| crystal | space group | system | theory | remark | result |
|---|---|---|---|---|---|
| CoIr2SeS3 | R-3m, no. 166 | - | r2SCAN+rVV10 | - | density 8.32 g/cm³; energy above competing phases 31 meV/atom; cohesive energy 5.04 eV/atom |
| MnInAsO6 | P312, no. 149 | temperature: 300, mass of: In, mass: 45.0 | Boltzmann equation in r2SCAN+U, with In's mass set to 45 | without scattering by spins | lattice thermal conductivity along b at 300 K by the Boltzmann equation in r2SCAN+U, with one element's mass changed 25.81 W/(m K); lattice thermal conductivity along c at 300 K by the Boltzmann equation in r2SCAN+U, with one element's mass changed 15.90 W/(m K) |
| LiCo2Ga3 intermetallic | P-3m1, no. 164 | (0001) face | r²SCAN | - | surface energy 0.99 J/m² |
| Sc6O5N | P4/mmm, no. 123 | - | r²SCAN | - | shear modulus 124 GPa; Young's modulus 307 GPa |
| Al2SiAs2Se2 | P-42m, no. 111 | - | r2SCAN+rVV10 | - | bulk modulus 59 GPa |
| Ga13Sb8P5 | I-4 | - | r²SCAN | - | density 5.16 g/cm³; energy above competing phases 45 meV/atom; cohesive energy 3.16 eV/atom |
| rhenium boride (ReB) | P-6m2, no. 187 | - | r2SCAN, for the best-conducting or the mean polarisation | - | photon energy at which transitions between bands give an ε2 of 1 for the best-conducting or the mean polarisation 0.44 eV |
| Be2Ge3O8 | Pmn21, no. 31 | - | r²SCAN | - | formation energy -2.14 eV per atom |
| Zn4Si10O23F2 | C2, no. 5 | (100) face | r²SCAN | - | surface energy 0.96 J/m² |
| Rb2PbUO6 | Fm-3m | - | HSE | - | volume 15.4 Å³ per atom |
| Ta2ReIr3Zn2 | Pn-3m | no spin | r²SCAN | - | density 17.47 g/cm³; cohesive energy 6.38 eV/atom; states at Fermi level 0.218 per eV per atom |
| ZrGa2 intermetallic | Cmmm, no. 65 | - | r²SCAN | - | resistivity at 300 K of a square wire 8 nm wide in r2SCAN 30.0 μΩ cm |